crystal & symmetry & case & functional & binding energy (positive if they attract) (C_N(-1) + v_N(-1) → C_N–v_N(-2)) [eV] \\
\hline
h-BN & P6$_3$/mmc, #194 & nearest-neighbor V$_\text{N}$–C$_\text{N}$ pair & r2SCAN meta-GGA & -0.49 \\